DFT results

## sulfuryl difluoride (Fmm2)
diffusion Monte Carlo on cohesion (with LDA's fixed nodes, against r2SCAN+rVV10) results
DMC correction to the cohesive energy: -0.13 eV atom⁻¹

## barium magnesium antimonide BaMg2Sb2 (P-3m1)
diffusion Monte Carlo on cohesion (with LDA's fixed nodes, against r2SCAN) results
DMC correction to the cohesive energy: -0.08 eV atom⁻¹

## trilithium nitride (P6/mmm)
diffusion Monte Carlo on cohesion (with LDA's fixed nodes, against r2SCAN) results
DMC correction to the cohesive energy: 0.04 eV atom⁻¹

## disilicon hexaiodide (R-3)
diffusion Monte Carlo on cohesion (with LDA's fixed nodes, against r2SCAN) results
DMC correction to the cohesive energy: 0.08 eV atom⁻¹

## zirconium triselenide (P2_1/m)
diffusion Monte Carlo on cohesion (with LDA's fixed nodes, against r2SCAN+rVV10) results
DMC correction to the cohesive energy: -0.13 eV atom⁻¹

## strontium dichloride (P4_2/mnm)
diffusion Monte Carlo on cohesion (with LDA's fixed nodes, against r2SCAN) results
DMC correction to the cohesive energy: 0.01 eV atom⁻¹

## Ca10Al6Si13N30 (P1)
diffusion Monte Carlo on cohesion (with LDA's fixed nodes, against r2SCAN) results
DMC correction to the cohesive energy: -0.02 eV atom⁻¹

## Be6P3N (P1)
diffusion Monte Carlo on cohesion (with LDA's fixed nodes, against r2SCAN) results
DMC correction to the cohesive energy: -0.26 eV atom⁻¹

## zinc-blende beryllium monosulfide
diffusion Monte Carlo on cohesion (with LDA's fixed nodes, against r2SCAN+rVV10) results
DMC correction to the cohesive energy: -0.32 eV atom⁻¹

## cubic Y2O3 (Ia-3)
diffusion Monte Carlo on cohesion (with LDA's fixed nodes, against r2SCAN) results
DMC correction to the cohesive energy: 0.08 eV atom⁻¹

## Ba2SiTe4 (P2_1/m)
diffusion Monte Carlo on cohesion (with LDA's fixed nodes, against r2SCAN) results
DMC correction to the cohesive energy: 0.06 eV atom⁻¹

## caesium acetylide (P-62m)
diffusion Monte Carlo on cohesion (with LDA's fixed nodes, against r2SCAN) results
DMC correction to the cohesive energy: 0.07 eV atom⁻¹

## NaSbN2 (I-42d)
diffusion Monte Carlo on cohesion (with LDA's fixed nodes, against r2SCAN) results
DMC correction to the cohesive energy: 0.14 eV atom⁻¹

## Ba3SiO (Pnma)
diffusion Monte Carlo on cohesion (with LDA's fixed nodes, against r2SCAN) results
DMC correction to the cohesive energy: -0.21 eV atom⁻¹

## B24As3P (R3m)
diffusion Monte Carlo on cohesion (with LDA's fixed nodes, against r2SCAN+rVV10) results
DMC correction to the cohesive energy: -0.28 eV atom⁻¹

## AlSi5B23 (Cm)
diffusion Monte Carlo on cohesion (with LDA's fixed nodes, against r2SCAN+rVV10) results
DMC correction to the cohesive energy: -0.27 eV atom⁻¹